Calculated properties

With r2SCAN+U, we obtain for CeCoO3 (space group Cmcm, orthorhombic) a Curie-Weiss temperature θCW of 2.8 K, a fastest spin-wave speed of 0.94 km s⁻¹ and a minimum magnon velocity v_min of 0.67 km s⁻¹.
Calculations on V5CAs3 (space group P63/mcm) with DFT (r2SCAN) yield a Curie-Weiss temperature θCW of 171 K.
Calculations on MgFeCr4O8 (space group Cm, monoclinic) with DFT (r2SCAN) yield a Curie-Weiss temperature θCW of -285 K.
Calculations on CsEu2Cl5 (space group I4/mcm, tetragonal) with r2SCAN+U yield a Curie-Weiss temperature θCW of 9.3 K.
Calculations on ScTi2Nb (space group P4/mmm, tetragonal) with DFT (r2SCAN) yield a Curie-Weiss temperature θCW of 585 K.
Calculations on CaFeNiGe2 (space group I-4m2, tetragonal) with DFT (r2SCAN) yield a Curie-Weiss temperature θCW of -128 K.
Calculations on Y2MgMnC (space group P4/mmm, tetragonal) with DFT (r2SCAN) (remark: With all its spins parallel, the crystal lies 181 meV per spin above this order in r2SCAN, which is far more than in the model. So its spins don't follow the model, and none of these values can be relied on) yield a Curie-Weiss temperature θCW of 56 K.
Calculations on CuGeO3 (space group C2/m) with r2SCAN+U+rVV10 yield a Curie-Weiss temperature θCW of -23 K.